formula	system	theory	remark	result
(2H)_O in low-density a-InGaZnO₄ (density 4.75 g/cm³)	mean over sites	DD-PBE0 + transition-state theory with r2SCAN prefactors	a learned potential made the glass; not checked against measurements; a larger cell would probably lower r2SCAN's barrier at some sites	log10 of the lowest-barrier hop's rate per second (charge 0, from two H on metals to H2, at 100 °C) -7.1; log10 of the lowest-barrier hop's rate per second (charge 0, from two H on metals to H2, at 250 °C) -1.3; log10 of the lowest-barrier hop's rate per second (charge 0, from two H on metals to H2, at 400 °C) 2.0
O vacancy with two H inside, in amorphous GaZnO (cation ratio Ga:Zn = 1:5)	mean over sites	r2SCAN + transition-state theory	a learned potential made the glass; not checked against measurements	log10 of the lowest-barrier hop's rate per second (charge 0, H moves among the metals, at 100 °C) 3.3; log10 of the lowest-barrier hop's rate per second (charge 0, H moves among the metals, at 250 °C) 6.2; log10 of the lowest-barrier hop's rate per second (charge 0, H moves among the metals, at 400 °C) 7.8
H_i defect in amorphous In-Ga-Zn oxide, cation ratio In:Ga:Zn = 2:1:1	mean over sites	HSE06 + transition-state theory with r2SCAN prefactors	a learned potential made the glass; not checked against measurements; in r2SCAN it would probably ionise first at some sites	log10 of the lowest-barrier hop's rate per second (charge -1, H moves among the metals, at 100 °C) 2.7
H_i defect in amorphous In-Ga-Zn oxide, cation ratio In:Ga:Zn = 2:1:3	mean over sites	DD-PBE0 + transition-state theory with r2SCAN prefactors	a learned potential made the glass; not checked against measurements; in r2SCAN it would probably ionise first at some sites	log10 of the lowest-barrier hop's rate per second (charge -1, H moves among the metals, at 100 °C) 3.3
H_i defect in amorphous In-Sn-Zn oxide, cation ratio In:Sn:Zn = 1:1:1	mean over sites	HSE06 + transition-state theory with r2SCAN prefactors	a learned potential made the glass; not checked against measurements; in r2SCAN it would probably ionise first at some sites; a larger cell would probably lower r2SCAN's barrier at some sites	log10 of the lowest-barrier hop's rate per second (charge -1, H moves among the metals, at 100 °C) 0.5; log10 of the lowest-barrier hop's rate per second (charge -1, H moves among the metals, at 250 °C) 4.2; log10 of the lowest-barrier hop's rate per second (charge -1, H moves among the metals, at 400 °C) 6.3
V_O+H complex in a-InGeO with In:Ge = 5:1	mean over sites	HSE06 + transition-state theory with r2SCAN prefactors	a learned potential made the glass; not checked against measurements; in r2SCAN it would probably ionise first at some sites	log10 of the lowest-barrier hop's rate per second (charge +1, H moves among the metals, at 100 °C) -6.5; log10 of the lowest-barrier hop's rate per second (charge +1, H moves among the metals, at 250 °C) -1.0; log10 of the lowest-barrier hop's rate per second (charge +1, H moves among the metals, at 400 °C) 2.0
H₂ interstitial in amorphous Ga-Zn oxide with a cation ratio of Ga:Zn = 5:1	mean over sites beside voids	HSE06 (relaxed in HSE06) + transition-state theory with r2SCAN prefactors	a learned potential made the glass; not checked against measurements	log10 of the lowest-barrier hop's rate per second (charge 0, from H2 to one H on metal and a hydroxyl, at 100 °C) 0.4
an O vacancy holding one H in amorphous In-Ta oxide (In:Ta = 5:1)	mean over sites	HSE06 (relaxed in HSE06) + transition-state theory with r2SCAN prefactors	a learned potential made the glass; not checked against measurements; in r2SCAN it would probably ionise first at some sites	log10 of the lowest-barrier hop's rate per second (charge +1, H moves among the metals, at 100 °C) -2.7; log10 of the lowest-barrier hop's rate per second (charge +1, H moves among the metals, at 250 °C) 1.8; log10 of the lowest-barrier hop's rate per second (charge +1, H moves among the metals, at 400 °C) 4.4
substitutional H on an O site in a-In₂O₃ (150-atom supercells)	mean over sites	HSE06 + transition-state theory with r2SCAN prefactors	a learned potential made the glass; not checked against measurements; only 5 of 12 sites gave a value; in r2SCAN it would probably ionise first at some sites	log10 of the lowest-barrier hop's rate per second (charge +1, from H on metal to a hydroxyl, at 100 °C) 0.0; log10 of the lowest-barrier hop's rate per second (charge +1, from H on metal to a hydroxyl, at 250 °C) 3.8; log10 of the lowest-barrier hop's rate per second (charge +1, from H on metal to a hydroxyl, at 400 °C) 6.0
F_i defect in amorphous In-Ga-Zn oxide, cation ratio In:Ga:Zn = 5:1:6	mean over sites	r2SCAN + transition-state theory	a learned potential made the glass; not checked against measurements; a lower hop is often missed; one hop doesn't show how mobile it is	log10 of the lowest-barrier hop's rate per second (charge -1, F moves to another place, at 100 °C) 0.9; log10 of the lowest-barrier hop's rate per second (charge -1, F moves to another place, at 250 °C) 4.3; log10 of the lowest-barrier hop's rate per second (charge -1, F moves to another place, at 400 °C) 6.2
an O vacancy in amorphous In-Al-Zn oxide (In:Al:Zn = 3:1:2)	mean over sites	HSE06 + transition-state theory with r2SCAN prefactors	a learned potential made the glass; not checked against measurements; leaves out hops that are too fast for the theory, which lowers the mean	log10 of the lowest-barrier hop's rate per second (charge +2, the vacancy moves, at 400 °C) 8.0
V_O+H complex in a-SnZnO with Sn:Zn = 1:1	mean over sites	DD-PBE0 + transition-state theory with r2SCAN prefactors	a learned potential made the glass; not checked against measurements; in r2SCAN it would probably ionise first at some sites	log10 of the lowest-barrier hop's rate per second (charge +1, from H on metal to a hydroxyl, at 100 °C) 1.4; log10 of the lowest-barrier hop's rate per second (charge +1, from H on metal to a hydroxyl, at 250 °C) 4.8; log10 of the lowest-barrier hop's rate per second (charge +1, from H on metal to a hydroxyl, at 400 °C) 6.7
O vacancy occupied by a single H atom in amorphous In-Si-Zn-O (In:Si:Zn = 3:1:2)	mean over sites	r2SCAN + transition-state theory	a learned potential made the glass; not checked against measurements	log10 of the lowest-barrier hop's rate per second (charge +1, H moves among the metals, at 100 °C) -5.4; log10 of the lowest-barrier hop's rate per second (charge +1, H moves among the metals, at 250 °C) -0.2; log10 of the lowest-barrier hop's rate per second (charge +1, H moves among the metals, at 400 °C) 2.7
interstitial H in non-crystalline In-Sc oxide of metal ratio In:Sc = 5:1	mean over sites	HSE06 (relaxed in HSE06) + transition-state theory with r2SCAN prefactors	a learned potential made the glass; not checked against measurements; only 4 of 12 sites gave a value; in r2SCAN it would probably ionise first at most sites	log10 of the lowest-barrier hop's rate per second (charge -1, from H on metal to a hydroxyl, at 100 °C) 0.3; log10 of the lowest-barrier hop's rate per second (charge -1, from H on metal to a hydroxyl, at 250 °C) 4.0; log10 of the lowest-barrier hop's rate per second (charge -1, from H on metal to a hydroxyl, at 400 °C) 6.1
O_i defect in amorphous In-Ga-Zn oxide, cation ratio In:Ga:Zn = 3:2:1	mean over sites	HSE06 + transition-state theory with r2SCAN prefactors	a learned potential made the glass; not checked against measurements; it may sooner change its charge at some sites; a lower hop is often missed	log10 of the lowest-barrier hop's rate per second (charge -2, the spare oxide ion moves on, at 100 °C) 2.1; log10 of the lowest-barrier hop's rate per second (charge -2, the spare oxide ion moves on, at 250 °C) 5.2; log10 of the lowest-barrier hop's rate per second (charge -2, the spare oxide ion moves on, at 400 °C) 6.9
interstitial H in amorphous Sn-Zn oxide (Sn:Zn = 1:2)	mean over sites	HISS + transition-state theory with r2SCAN prefactors	a learned potential made the glass; not checked against measurements; leaves out hops that are too fast for the theory, which lowers the mean	log10 of the lowest-barrier hop's rate per second (charge +1, the proton moves to another O, at 100 °C) 4.3; log10 of the lowest-barrier hop's rate per second (charge +1, the proton moves to another O, at 250 °C) 6.8; log10 of the lowest-barrier hop's rate per second (charge +1, the proton moves to another O, at 400 °C) 8.2
N₂ interstitial in amorphous In-Ga oxide with a cation ratio of In:Ga = 3:1	mean over sites beside voids	HSE06 + transition-state theory with r2SCAN prefactors	a learned potential made the glass; not checked against measurements; a lower hop is often missed; one hop doesn't show how mobile it is	log10 of the lowest-barrier hop's rate per second (charge 0, N2 moves to another place, at 100 °C) -12.2; log10 of the lowest-barrier hop's rate per second (charge 0, N2 moves to another place, at 250 °C) -5.1; log10 of the lowest-barrier hop's rate per second (charge 0, N2 moves to another place, at 400 °C) -1.2
O vacancy in amorphous In–Ga–Sn–O with a cation ratio In:Ga:Sn of 1:1:1	mean over sites	DD-PBE0 + transition-state theory with r2SCAN prefactors	a learned potential made the glass; not checked against measurements; only 6 of 12 sites gave a value; in r2SCAN it would probably ionise first at most sites; a larger cell would probably lower r2SCAN's barrier at most sites	log10 of the lowest-barrier hop's rate per second (charge 0, the vacancy moves, at 100 °C) -7.2; log10 of the lowest-barrier hop's rate per second (charge 0, the vacancy moves, at 250 °C) -1.0; log10 of the lowest-barrier hop's rate per second (charge 0, the vacancy moves, at 400 °C) 2.4